Calculated properties

With DD-RSH-CAM, we obtain for ordered Mg<sub>0.75</sub>Zn<sub>0.25</sub>Te (P-43m, no. 215) a calculated E<sub>g</sub> (DD-RSH-CAM) of 3.47 eV.
With DD-RSH-CAM, we obtain for Ca<sub>3</sub>MgSe<sub>4</sub> (P4/mmm, no. 123) a calculated E<sub>g</sub> (DD-RSH-CAM) of 3.53 eV.
Calculations on Sr8Bi5I (I-4) with DD-RSH-CAM yield a calculated E<sub>g</sub> (DD-RSH-CAM) of 1.29 eV.